According to SCAN, Ti₂TaHfGe₄Si₄ in No. 21 (remark: doubtful: it includes the strain energy of another functional's geometry) has an energy of mixing from HfTiGe2Si2 and TaTiGe2Si2 in the F222 structure of -5.228 meV/atom.